When a neutral Cu interstitial (Cuᵢ) in Cl₂KTl (P4/mmm) (32-site supercell) is calculated with r2SCAN meta-GGA, the displacement d_max of the most displaced host atom is 0.589 Å.
We ran r2SCAN meta-GGA on a neutral H interstitial (Hᵢ) in CuGa₄Rh₃Sr₂ (P4̄m2) (30-site supercell) and found that its displacement d_max of the most displaced host atom is 0.103 Å.